DFT results

crystal & space group & case & method & volume per atom [Å³ per atom] \\
\hline
ScZn2 & I41/amd & - & GGA-PBE & 17.4 \\
Al2SbP & R-3m & - & GGA-PBE & 19.9 \\
AsNbO4 & P-1 & - & MACE-MPA-0 (machine-learned potential) & 14.4 \\
MgZnO2 & P3m1 & ordering with P3m1 symmetry, 33% of pairs unlike & MACE-MPA-0 (machine-learned potential) & 12.3 \\